DFT results

[GGA-PBEsol] La1 O6 Sr1 Ti2 (Pmn21, #31), C_O defect (site 3 of 4), 1 in 24: substitutional energy = 6.00 eV
[HSE06] SnGe4Se3Te2 (Cm), neutral Sn-on-Te antisite (3-fold site), 30-atom cell, from the pure elements (remark: doubtful: it includes the strain energy of another functional's geometry): energy of formation = 1.37 eV
[HSE06] B1 aluminum nitride, Mn_Al defect, 1 in 16: calculated electronic gap between occupied and empty levels = 1.595 eV, total magnetic moment per cell = 2 μB, highest spin magnetic moment among all atomic sites = 1.969 μB
[GGA-PBEsol] In1 La2 Pd6(10-11) slab (P-3m1, #164), 7.7 Å film: work function Φ = 2.98 eV
[rev-vdW-DF2] Ga2 La1 Pd1 Rh1 (P4/nmm, #129), neutral Pd_Rh defect, 30-atom cell: DOS within ~0.4 eV of E_F = 0.586 states/eV per atom
[GGA-PBEsol] Cu6 Ga1 Zn1 (P-6m2, #187), Si_Ga defect, 1 in 6: DOS within ~0.4 eV of E_F = 0.295 states/eV per atom
[LDA] Cu1 O7 Rb4 Si2 (P-1, #2): highest spin magnetic moment among all atomic sites = 0.483 μB
[r²SCAN+rVV10] Ru2Cl5I (Amm2), Pt substituting for Ru, 1 in 8: a-axis lattice constant = 5.746 angstrom, unit-cell edge length b = 10.68 angstrom, unit cell dimension c = 6.415 angstrom, avg. dopant–NN distance (8 neighbors) = 2.573 angstrom, relative change in mean atomic volume = 1.690 %